Simulation summary

crystal	symmetry	case	functional	electronic DOS in a window of about ±0.4 eV centered on the Fermi energy [states/eV per atom]
Ge₂C	I-4m2, #119	substitutional N on the C site (N_C), doped with 25% nitrogen	DFT-PBEsol	0.195
Ca3Pd2As4	C2/m	neutral As vacancy (next to 2 As and 1 Pd), 36-atom cell	hybrid DFT (HSE06)	0.257
lanthanum lead sulfide (La₅Pb₃S)	P6₃/mcm, #193	neutral H in an interstitial position (Hᵢ), 36-atom supercell	hybrid DFT (HSE06)	0.468
beta-MoGe₂	-	substitutional Nb on the Mo site (Nb_Mo), substituted fraction x = 1/9	HISS	0.166